Computed values

A Zn atom (bonded to 4 O at 1.90 to 2.23 Å) in reduced-density amorphous InGaZnO4 (ρ = 5.24 g cm⁻³) (defect-free, quenched sample 4) was studied in LAK on r2SCAN geometries (remark: such values missed their lab check; a learned potential made the glass), where its quadrupole coupling C_Q of ⁶⁷Zn equals 35.3 MHz.